CdZnSiGeAs4 (I-4) was studied in r2SCAN, where its formation energy from the elements equals -0.21 eV/atom.